Calculated properties

interstitial O in a stack of monoclinic HfO2(010) between TiN(001) electrodes with 3.7 extra O per nm², 6.9 Å from the electrode's outer plane at interface 1, in the monoclinic HfO2, 9.4×10¹³ per cm² | LAK (remark: one site in one model; the defect moves or rebonds away from this site; a lone defect's would differ; only one void was searched; not checked against measurements) | E^f at EF of the metal electrode, vs. O2 molecules: -0.85 eV